First-principles data

Within PBEsol on HSE06 geometries, substitutional oxygen on the nitrogen site complexed with substitutional zirconium on the aluminum site in w-AlN (charge 0, spin 1, about Cs symmetry, nucleus: Al with 4 N at 1.85 to 1.90 Å, 3.33 Å from the atom with the most spin) (remark: the ground state is unsure) is found to have a quadrupole coupling eQVzz/h of ²⁷Al of -2.92 MHz and a net spin on the atom (in its Voronoi cell) of 0.014 electrons.